Simulation summary

| Crystal | System | Theory | Remark | Areal density of O(film)–Rh(electrode) contacts [per nm²] | Smallest interatomic separation between film-side O and electrode-side Rh [Å] | Average length of interfacial contacts between O atoms of the film and Rh atoms of the electrode [Å] | Areal density of Zr(film)–Rh(electrode) contacts [per nm²] | Smallest interatomic separation between film-side Zr and electrode-side Rh [Å] | Average length of interfacial contacts between Zr atoms of the film and Rh atoms of the electrode [Å] |
|---|---|---|---|---|---|---|---|---|---|
| short-circuited Rh(111)/Hf0.5Zr0.5O2(111)/Rh(111) capacitor with the film in the ferroelectric Pca2_1 phase | 6 cation planes thick, ordered alloy, fcc Rh strained to fit the film, abrupt single-domain model, polarization counted from cubic fluorite, with 1/2 H added for each outermost cation at its top interface, polarized toward the top interface, at the interface that the polarization points away from | r2SCAN+rVV10 | not checked against measurements | 11.0 | 1.97 | 2.18 | 17.7 | 2.91 | 3.45 |
| short-circuited capacitor of (100)-oriented tetragonal ZrO2 (space group P42/nmc) with (110)-oriented rhodium electrodes | 8 cation planes thick, clamped to the polar phase's lattice, pseudocubic indices, fourfold axis in the plane along the polar phase's long axis, fcc Rh strained to fit the film, abrupt single-domain model, at the narrower of its two interfaces | r2SCAN+rVV10 | not checked against measurements; the film reconstructed here | 7.5 | 2.00 | 2.03 | 15.0 | 2.86 | 3.18 |